Simulation summary

r²SCAN+U+rVV10 gives Fe(OH)$_3$·H$_2$O (#1) an atomic volume of 7 Å^3/atom.
DFT-PBE predicts that MgZr$_2$Cu$_3$ (#164) has an atomic volume of 17 Å^3/atom.